Calculated properties

r2SCAN and HSE06 gives BaYbSi4N7 (P63mc) a static dielectric constant of 12.